First-principles data

1. the asymmetric 45.0° grain boundary (4 -4 1)/(-1 -14 10) (Σ99) in CsCl-type NiAl: DFT (PBEsol) (remark: not checked against measurements) E_GB 1.29 J m-2
2. Rh (No. 225), densely packed step exposing a triangular microfacet (step B) on the (111) facet, stepped (775) face without reconstruction, monolayer steps, 14.6 Å terrace width, 11-coordinate Rh atom counting bonds up to 3.20 Å: DFT (PBEsol) outward displacement from the bulk position normal to the vicinal surface 0.05 Å, mean bond strain with respect to the bulk crystal -0.1 %, centre of the occupied d band (ε_d − E_F) -2.91 eV